{"formula": "reaction MoO₂I₂* + Si* → MoO₂I* + SiI* on the Mo(111) surface", "xc": "rev-vdW-DF2", "remark": "this method missed its lab check; a bond is so stretched that an adsorbate may be little more than its pieces; no saddle, and the path may rise further; a reactant or product has no intact minimum", "top of the proposed energy profile, referenced to the individually adsorbed reactants [eV]": 1.27}
{"formula": "surface reaction RhCl(PF₃)₂(ads) + Al(ads) → Rh(PF₃)₂(ads) + AlCl(ads) on Rh(111) bearing 11.4 preadsorbed Al per nm²", "case": "periodic surface cell of 1.57 square nanometres", "xc": "RPBE//rev-vdW-DF2", "remark": "the surface itself rearranges; the layer rearranges into a lower form than its reference; an adsorbed state may be short-lived; it may split as it lands; the layer has a lower arrangement that the search missed; the layer rearranges into a higher form than its reference, and a lower one may exist; the search may have missed a lower arrangement of the layer; no saddle, as the path falls straight to the products", "top of the proposed energy profile, referenced to the individually adsorbed reactants [eV]": 0.13}